Simulation summary

Compound & Symmetry & System & Theory & Remark & Result \\
\hline
atomic I adsorbed on Al/Rh-terminated RhAl(110) precovered with 4.9 I per nm² & - & 1.01 nm² cell & rev-vdW-DF2 & - & shortest I–Rh bond length between adsorbate and surface 2.75 Å; shortest I–Al bond length between adsorbate and surface 2.82 Å \\
freestanding ($\bar{1}$11)-oriented monoclinic Hf$_{0.5}$Zr$_{0.5}$O$_2$ (P21/c) thin film with a thickness of 6 cation layers & - & Hf and Zr in alternate planes, bare, doped with 2 Sc for Hf and 1 O vacancy per 44 Å² cell, dopants in the middle layers & LDA on r²SCAN+rVV10 geometries & not checked against measurements & ΔE$_{sol}$ for host + bixbyite Sc$_2$O$_3$ → Sc-doped host + monoclinic HfO$_2$ 0.790 eV per Sc; absolute change on doping in the vacuum-level difference between the two faces 0.15 eV \\
P21/c monoclinic phase of Hf$_{0.5}$Zr$_{0.5}$O$_2$ with Pr dopants at 6.25% of cation sites and charge-neutralizing O vacancies at 1.56% of sites & - & stress-free, one quasi-random Hf15Zr15Pr2O63 cell & r²SCAN+rVV10 & - & average Z*$_{Born}$(Pr) 4.11 e; average Z*$_{Born}$(Hf) 5.18 e; average Z*$_{Born}$(Zr) 5.20 e; average Z*$_{Born}$(O) -2.60 e \\
fluorinated monoclinic HfO$_2$($\bar{1}$11) surface (18.3 F/nm²) & - & surface O atom (bonded to 3 Hf; 3.2 Å below the adsorbate-free surface's top heavy atom; one of 2 alike) beside intact adsorbed Ta(NMe2)5, coverage 0.76 per nm² & r²SCAN+rVV10 & the surface is metastable, as it has a lower form; a bond of the surface opens & O-Hf bond length (min) 2.03 Å; longest O-Hf bond distance 2.10 Å \\
amorphous Si3N4 with 4.3 F and 4.3 NH per nm² & - & etch step (*N)2SiF2 + Cl(g) → (*N)SiClF2 + *N• (Cl• breaking the Si-N back bond, from the Si side; once the site has reacted with 1 HF), at a site where one Si atom starts bonded to F at 1.58, F at 1.58, N at 1.73, N at 1.74 Å, 1.16 nm² cell & HSE06-D3(BJ)//r²SCAN+rVV10 & this method missed its lab check on barriers; a barrierless path may exist; a higher saddle may lie on the way; a lower path may exist; any barrier to the etchant's arrival is left out; its edge-sharing tetrahedra may be unusually reactive; one patch of a glass that a learned potential made; one site of one small amorphous model; semilocal DFT tends to lower or remove radicals' barriers; the saddle covers only a later part of the step; the surface is metastable, as it has a lower form; without the halogen atom's spin-orbit coupling & transition-state energy relative to the separated reactants 0.10 eV \\
(2×1) O overlayer of 0.5 ML coverage on Mo(110), O in threefold hollows & - & one impact of a neutral 35 eV Ar atom, incident along the normal, aimed at a point 0.1 Å from the highest atom, which is O, on a line that passes 0.10 Å from O 1.1 Å above the top and 1.65 Å from Mo at the top, slab at 0 K, depths below the host's highest atom, negative above it & r²SCAN molecular dynamics & one trajectory, not a mean & E$_k$(slab) after 73.2 fs 14.40 eV; E$_k$(slab) after 91.4 fs 13.33 eV; E$_k$(slab) after 109.5 fs 8.30 eV; E$_k$(slab) after 127.5 fs 8.29 eV; E$_k$(slab) after 169.4 fs 11.48 eV; E$_k$(slab) after 336.1 fs 7.56 eV \\
intermediate of the gas-phase ligand exchange Co(Me-amd)2 + AlH3 → CoH(Me-amd) + AlH2(Me-amd) & - & quartet, with both the old and the new bonds; Me-amd: N,N'-dimethylacetamidinate & ωB97X-D3(BJ) & - & summed atomic spin populations Σρ_spin of the reactant 1 fragment 2.87 \\
hydroxylated α-cristobalite SiO$_2$(101) with 4.9 single silanols per nm² & - & reaction O-BiCl2* + Sb(SiMe3)3 → O-BiCl(Sb(SiMe3)2)* + SiMe3Cl (ligand swap with a co-reactant; following O-H* + BiCl3 → O-BiCl2* + HCl; the grafted Bi is bonded to one O of the surface), 1.63 nm² cell & rev-vdW-DF2//r²SCAN+rVV10 & not checked against measurements & E$_{ads}$ before reaction (negative = bound) -1.04 eV; energy of reaction between isolated reactants and isolated products -0.86 eV; energy of the adsorbed products relative to the separated reactants, before desorption -1.10 eV; energy of desorption of the gaseous product 0.23 eV \\
bare, unpassivated (10$\bar{1}$0) AlN & - & N atom (in C6H18N3Ti; bonded to 2 C and Ti, and to Al of the surface; one of 2 alike) of the adsorbed product of the step Ti(NMe2)4 → Ti(NMe2)3* + NMe2*, coverage 1.08 per nm² & PBEsol ΔSCF on r²SCAN+rVV10 geometries & not checked against measurements; the product may have lower forms & N 1s BE shift (ref. N bonded to 2 C and Ti in TDMAT gas) 0.63 eV \\
reaction Al(CH3CH(CH2)CH3)3* → Al(CH3CH(CH2)CH3)2* + CH3CH(CH2)CH3* on Al/Sc-terminated Al3Sc(111) precovered with 2.0 acac per nm² & - & 2.03 nm² cell, acac: acetylacetonate & harmonic transition-state theory on optB88-vdW//rev-vdW-DF2 & the same calculation in rev-vdW-DF2 missed its lab check on clean surfaces' barriers; the layer rearranges into a higher form than its reference, and a lower one may exist; may be too fast, as any rise to the separated fragments isn't counted & base-10 logarithm of the forward reaction rate constant in s⁻¹ at 200 °C 9.3; base-10 logarithm of the forward reaction rate constant in s⁻¹ at 300 °C 10.0; base-10 logarithm of the forward reaction rate constant in s⁻¹ at 400 °C 10.5; log10 of the reactive uptake coefficient at 300 °C, excluding site blocking by the layer 0.0 \\
diamond cubic Si & Fd-3m & Bi on Si's site next to Se on Si's site, net spin 0 μB at charge +1 and 1 μB at charge 0 & DD-r²SCAN & it has rearranged away from the named sites; such values missed their lab check & emission FWHM at 0 K for electron capture in charge state +1 0.07 eV; emission FWHM at 0 K for hole capture in charge state 0 0.08 eV \\
Si nitride Si-N scission by HF (Si(NH$_2$)$_3$-NH$_2$ cluster, aqueous phase) & - & no further explicit waters, etchant at 1 mol/L, associative path & ωB97M-V/C-PCM//B3LYP-D4 & this method missed its lab check; the change with temperature is unreliable; ωB97M-V's Si-N barriers are far below those from measured etch rates & log10 of the pseudo-first-order Eyring rate constant per bond in s⁻¹ at 80 °C and 1 mol/L etchant 7.6 \\